DFT results

Crystal & System & Theory & Remark & Result \\
\hline
non-crystalline In-Ga oxide of metal composition In:Ga = 1:5 & Ga atom (bonded to 4 O; 3.67 Å from the defect) at an O vacancy holding two H (charge 0; as two H on metals; the missing O was bonded to 3 Ga; nearest metals Ga at 1.9 Å, Ga at 1.9 Å, Ga at 2.1 Å, Ga at 3.1 Å and Ga at 3.6 Å) & HSE06 on r²SCAN geometries & such values missed their lab check; a learned potential made the glass & ⁷¹Ga quadrupolar coupling constant C_Q 12.0 MHz \\
non-crystalline Ga-Zn oxide of metal composition Ga:Zn = 2:1 & Ga atom (bonded to 5 O; to 4 O without the defect; 2.91 Å from the defect) at an O vacancy (charge +2; the missing O was bonded to 2 Ga and 1 Zn; nearest metals Zn at 2.2 Å, Ga at 2.9 Å, Ga at 3.4 Å, Ga at 3.4 Å and Zn at 3.4 Å) & r2SCAN & such values missed their lab check; a learned potential made the glass; includes a lasting rearrangement of the glass & ⁷¹Ga quadrupolar coupling constant C_Q 23.9 MHz; EFG tensor asymmetry 0.50 \\